Simulation summary

r²SCAN predicts that the (12-30) SiC surface (P6_3) has a surface energy σ of 2.53 J m⁻². Measurements on SiC (phase not stated) find a mean surface energy of 2.8 J/m² (ceramic).
r2SCAN+U predicts that the (001) surface of Mg5V6O10F2 (P4/mmm) has a surface energy σ of 1.13 J m⁻².